Simulation summary

CaGa2N2 (#187) by a calculation of effective masses (r²SCAN on HSE06's structure, without spin-orbit coupling) => mean hole mass in r2SCAN 0.39 mₑ, density-of-states mass of the electrons 0.21 mₑ, electron mass in the lightest direction 0.14 mₑ, electron mass in the heaviest direction 0.27 mₑ, electrons' distance to the next band at their edge 2.04 eV, density-of-states mass of the holes 1.03 mₑ
Al4P2S3 (#36) by a calculation of effective masses (r²SCAN on HSE06's structure, without spin-orbit coupling) => mean hole mass in r2SCAN 5.32 mₑ, density-of-states mass of the electrons 2.09 mₑ, electron mass in the lightest direction 0.40 mₑ, electron mass in the heaviest direction 1.39 mₑ, electrons' distance to the next band at their edge 0.35 eV, density-of-states mass of the holes 6.98 mₑ
kyawthuite (BiO4Sb) by a calculation of effective masses (r²SCAN on HSE06's structure, without spin-orbit coupling) => mean hole mass in r2SCAN 2.18 mₑ, density-of-states mass of the electrons 1.45 mₑ, electron mass in the lightest direction 0.45 mₑ, electron mass in the heaviest direction 3.40 mₑ, electrons' distance to the next band at their edge 0.74 eV, density-of-states mass of the holes 3.86 mₑ
CaHPZn (#156) by a calculation of effective masses (r²SCAN on HSE06's structure, without spin-orbit coupling) => mean hole mass in r2SCAN 0.45 mₑ, density-of-states mass of the electrons 1.32 mₑ, electron mass in the lightest direction 0.38 mₑ, electron mass in the heaviest direction 0.93 mₑ, electrons' distance to the next band at their edge 1.49 eV, density-of-states mass of the holes 0.43 mₑ
YHfTaO6 (Pc) by a calculation of effective masses (r²SCAN on HSE06's structure, without spin-orbit coupling) => mean hole mass in r2SCAN 4.24 mₑ, density-of-states mass of the electrons 3.16 mₑ, electron mass in the lightest direction 2.12 mₑ, electrons' distance to the next band at their edge 0.25 eV, density-of-states mass of the holes 5.41 mₑ, hole mass in the lightest direction 1.77 mₑ
NiAs-type MgSe by a calculation of effective masses (r²SCAN on HSE06's structure, without spin-orbit coupling) => mean hole mass in r2SCAN 1.47 mₑ, density-of-states mass of the electrons 0.60 mₑ, electron mass in the lightest direction 0.29 mₑ, electron mass in the heaviest direction 0.44 mₑ, electrons' distance to the next band at their edge 4.62 eV, density-of-states mass of the holes 3.24 mₑ
CuO2Tl (#63) by r2SCAN => mean hole mass in r2SCAN 1.32 mₑ, density-of-states mass of the electrons 7.55 mₑ, electron mass in the lightest direction 2.03 mₑ, electron mass in the heaviest direction 10.53 mₑ, electrons' distance to the next band at their edge 0.34 eV, density-of-states mass of the holes 2.22 mₑ
O6PbSiTe (#149) by a calculation of effective masses (r²SCAN on HSE06's structure, without spin-orbit coupling) => mean hole mass in r2SCAN 0.70 mₑ, density-of-states mass of the electrons 0.51 mₑ, electron mass in the lightest direction 0.45 mₑ, electron mass in the heaviest direction 0.73 mₑ, electrons' distance to the next band at their edge 2.46 eV, density-of-states mass of the holes 1.17 mₑ
fergusonite YNbO4 (C2/c) by a calculation of effective masses (r²SCAN on HSE06's structure, without spin-orbit coupling) => mean hole mass in r2SCAN 2.19 mₑ, density-of-states mass of the electrons 3.64 mₑ, electron mass in the lightest direction 1.09 mₑ, electron mass in the heaviest direction 3.31 mₑ, electrons' distance to the next band at their edge 0.28 eV, density-of-states mass of the holes 2.52 mₑ
Cs2O2 (#71) by a calculation of effective masses (r²SCAN on HSE06's structure, without spin-orbit coupling) => mean hole mass in r2SCAN 1.95 mₑ, density-of-states mass of the electrons 1.02 mₑ, electron mass in the lightest direction 0.55 mₑ, electron mass in the heaviest direction 0.90 mₑ, electrons' distance to the next band at their edge 1.06 eV, density-of-states mass of the holes 1.92 mₑ
Cs2AgSbCl6 double perovskite (Fm-3m) by a calculation of effective masses (r²SCAN on HSE06+D3's structure, without spin-orbit coupling) => mean hole mass in r2SCAN 0.43 mₑ, density-of-states mass of the electrons 0.91 mₑ, electron mass in the lightest direction 0.37 mₑ, electron mass in the heaviest direction 0.37 mₑ, electrons' distance to the next band at their edge 2.16 eV, density-of-states mass of the holes 1.16 mₑ
As2O6Pb (#162) by a calculation of effective masses (r²SCAN on HSE06's structure, without spin-orbit coupling) => mean hole mass in r2SCAN 0.65 mₑ, density-of-states mass of the electrons 0.38 mₑ, electron mass in the lightest direction 0.37 mₑ, electron mass in the heaviest direction 0.43 mₑ, electrons' distance to the next band at their edge 2.35 eV, density-of-states mass of the holes 1.11 mₑ
In2Zr(BO3)2 (R-3) by a calculation of effective masses (r²SCAN on HSE06's structure, without spin-orbit coupling) => mean hole mass in r2SCAN 3.60 mₑ, density-of-states mass of the electrons 3.19 mₑ, electron mass in the lightest direction 0.58 mₑ, electron mass in the heaviest direction 7.82 mₑ, electrons' distance to the next band at their edge 1.01 eV, density-of-states mass of the holes 4.75 mₑ
CaCdGe2N4 (#82) by a calculation of effective masses (r²SCAN on HSE06's structure, without spin-orbit coupling) => mean hole mass in r2SCAN 2.49 mₑ, density-of-states mass of the electrons 0.20 mₑ, electron mass in the lightest direction 0.20 mₑ, electron mass in the heaviest direction 0.21 mₑ, electrons' distance to the next band at their edge 2.19 eV, density-of-states mass of the holes 8.04 mₑ
AsHgO3 (#162) by a calculation of effective masses (r²SCAN on HSE06's structure, without spin-orbit coupling) => mean hole mass in r2SCAN 0.80 mₑ, density-of-states mass of the electrons 0.23 mₑ, electron mass in the lightest direction 0.15 mₑ, electron mass in the heaviest direction 0.30 mₑ, electrons' distance to the next band at their edge 3.93 eV, density-of-states mass of the holes 1.65 mₑ
P2S6Zn2 (#12) by r2SCAN => mean hole mass in r2SCAN 0.76 mₑ, density-of-states mass of the electrons 0.37 mₑ, electron mass in the lightest direction 0.26 mₑ, electron mass in the heaviest direction 0.84 mₑ, electrons' distance to the next band at their edge 1.15 eV, density-of-states mass of the holes 1.65 mₑ